Calculated properties

Formula	Symmetry	System	Theory	Remark	Result
TaNb2Ru5	Pbam, No. 55	Zr replacing Ta, 1 out of 4	DFT-r2SCAN	-	a 5.425 angstrom; b 10.50 angstrom; c-axis lattice parameter 4.304 angstrom; average distance from the impurity site to the 8 nearest atoms 2.672 angstrom; relative change in volume per atom 0.493 %
CaNi2Zn3	P6/mmm, No. 191	Sn replacing Zn (site 1 of 2), Sn doping level: 11.1%	OFR2	-	mean density of states in a window of roughly ±0.4 eV centred on E_F 0.510 states/eV per atom
CoPtCu12	R-3, No. 148	-	DFT-HSE06	not the ground state	magnetization M 0.14 μB per atom
InBiO4	Cmmm, No. 65	Cl replacing O (next to 2 Bi and 1 In), 1 out of 16	DFT-HSE06	-	ΔE_sub 1.30 eV
Y5PdCu4	P4/mmm, No. 123	(110) facet, 4.9 Å thick	DFT-HSE06	doubtful: it includes the strain energy of another functional's geometry	surface energy γ 1.09 J m-2
CsRb2MgBr5	Immm	(100) surface, 7.9 Å film	DFT (LDA)	-	VBM depth below vacuum 5.02 eV
Mg2Ir5AlB2	P4/mbm, No. 127	Co replacing Ir (4-fold site), 1 out of 20	DFT-HSE06	doubtful: it includes the strain energy of another functional's geometry	ΔE_sub 1.05 eV
Ca2V2O7	C2/m, No. 12	-	DFT-r2SCAN	doubtful	harmonic mean of the directional hole effective masses 3.784 mₑ
SrLaAgTe3	P21/m, No. 11	-	WC	doubtful: it includes the strain energy of another functional's geometry	formation energy from the elements -1.26 eV per atom
ZrNiGe	P63mc	(10-10) surface, 14.1 Å film	HSEsol	-	mean density of states in a window of roughly ±0.2 eV centred on E_F 0.217 states/eV per atom
Ni4Au3	I4/mmm, No. 139	(101) facet, 8.2 Å thick	r2SCAN+rVV10	doubtful: it includes the strain energy of another functional's geometry	surface energy γ 1.83 J m-2
Zn3Al2Sn3N8	Pm	-	DFT-HSE06	-	mean density of states in a window of roughly ±0.4 eV centred on E_F 0.074 states/eV per atom